DFT results

r2SCAN+rVV10 predicts that C11H11N3O (P2_1, monoclinic) has a nearest neighbours (H–N) of 1.01 Å, a nearest neighbours (C–H) of 1.08 Å, a nearest neighbours (C–O) of 1.26 Å, a nearest neighbours (C–N) of 1.32 Å and a nearest neighbours (C–C) of 1.37 Å.
r2SCAN gives Pd5AgZn4 (P4/mmm, tetragonal) a nearest neighbours (Pd–Zn) of 2.58 Å and a nearest neighbours (Pd–Ag) of 2.84 Å.
r2SCAN predicts that Ni3TeSe (P2_1/m, monoclinic) has a nearest neighbours (Ni–Se) of 2.40 Å and a nearest neighbours (Ni–Te) of 2.49 Å.
r2SCAN+U gives KUCl5 (C2/c, monoclinic) a nearest neighbours (U–Cl) of 2.57 Å and a nearest neighbours (K–Cl) of 3.14 Å.
r2SCAN+rVV10 predicts that V(SO4)F3 (Pbcn) has a nearest neighbours (S–O) of 1.42 Å and a nearest neighbours (V–F) of 1.73 Å.
r2SCAN predicts that ScZrNi4In2 (P-6m2, hexagonal) has a nearest neighbours (Ni–Ni) of 2.49 Å, a nearest neighbours (Ni–In) of 2.57 Å, a nearest neighbours (Zr–Ni) of 2.69 Å and a nearest neighbours (Sc–Ni) of 2.73 Å.
r2SCAN gives Mg2NbIr3 (Cmmm) a nearest neighbours (Nb–Ir) of 2.64 Å and a nearest neighbours (Mg–Ir) of 2.70 Å.
r2SCAN+U gives HgNiF2 (Fdd2, orthorhombic) a nearest neighbours (Ni–F) of 1.94 Å and a nearest neighbours (Hg–Ni) of 2.68 Å.
r2SCAN predicts that RbPb(CO3)2 (C2/c, monoclinic) has a nearest neighbours (C–O) of 1.27 Å, a nearest neighbours (Pb–O) of 2.36 Å and a nearest neighbours (Rb–O) of 2.89 Å.
r2SCAN+rVV10 gives LiPaUSe4 (Imma, orthorhombic) a nearest neighbours (Li–Se) of 2.62 Å, a nearest neighbours (Pa–Se) of 2.85 Å and a nearest neighbours (U–Se) of 2.92 Å.
r2SCAN predicts that V5NiRh6 (Immm, orthorhombic) has a nearest neighbours (V–Rh) of 2.57 Å, a nearest neighbours (Ni–Rh) of 2.58 Å and a nearest neighbours (V–V) of 2.62 Å.
r2SCAN gives LiPuO2(AsO4) (P-1, triclinic) a nearest neighbours (As–O) of 1.67 Å, a nearest neighbours (Pu–O) of 1.75 Å and a nearest neighbours (Li–O) of 2.00 Å.